DFT results

Crystal & Space group & Method & Result \\
\hline
I4 In1 K1 Mg1 & P21/m, No. 11 & r²SCAN+rVV10 & occupied I 5p band centre relative to the VBM -1.82 eV \\
Al1 Cu2 In1 Te4 & I-4, No. 82 & r²SCAN+rVV10 & single-crystal elastic constant C11 75.9 GPa; single-crystal elastic constant C12 45.1 GPa; single-crystal elastic constant C13 45.2 GPa; single-crystal elastic constant C33 74.5 GPa; single-crystal elastic constant C44 32.6 GPa; single-crystal elastic constant C66 32.6 GPa \\
VBr2·2H2O & C2/m, No. 12 & r²SCAN+U+rVV10 & closest O–H contact distance 0.97 Å; closest V–O contact distance 2.11 Å; closest H–Br contact distance 2.37 Å \\
Eu1 O16 P4 Y3 & Cm, No. 8 & DFT-r2SCAN & Eu 5d orbital occupancy per atom 1.2; occupied Eu 5d band centre relative to the VBM -3.43 eV; Eu 4f orbital occupancy per atom 6.1; occupied Eu 4f band centre relative to the VBM -0.74 eV; Y 4d orbital occupancy per atom 1.1; occupied Y 4d band centre relative to the VBM -3.36 eV \\